Computed values

reaction CH4* → CH3* + H* on Al/Ni-terminated NiAl(110) precovered with 5.3 CH3 per nm², periodic surface cell of 0.94 square nanometres / RPBE//rev-vdW-DF2 / activation barrier from the adsorbed reactant 1.75 eV / reverse activation barrier from the separately adsorbed products 0.74 eV / energy of the transition state relative to the gas-phase reactant 1.81 eV / energy of the transition state less that on the clean surface, both relative to the gas 0.10 eV
the reaction Ta(NH2)Cl* → Ta(NH2)* + Cl* on N-terminated ε-TaN(10-11) / RPBE//rev-vdW-DF2 / activation barrier from the adsorbed reactant 0.79 eV